First-principles data

first transition state in the aqueous cleavage of the Si-N bond of SiF3-N(SiH3)2 (a cluster model of silicon nitride) by acid hydrolysis with H3O⁺, no further explicit waters, etchant at 1 mol/L, associative path; at this point: Si-O forms; B3LYP-D4/C-PCM; Si-N distance (bond to the leaving group): 1.770 Å; magnitude of the imaginary frequency: 84 cm-1; Si-O distance (forming bond): 2.799 Å; angle between the forming bond and the bond to the leaving group: 68 degrees
first transition state in the aqueous cleavage of the Si-N bond of Si(SiH3)3-NHSiH3 (a cluster model of silicon-rich nitride) by HF, 3 further explicit waters, etchant at 1 mol/L, associative path; at this point: Si-F forms; B3LYP-D4/C-PCM; Si-N distance (bond to the leaving group): 1.873 Å; magnitude of the imaginary frequency: 109 cm-1; Si-F distance (forming bond): 2.181 Å; angle between the forming bond and the bond to the leaving group: 79 degrees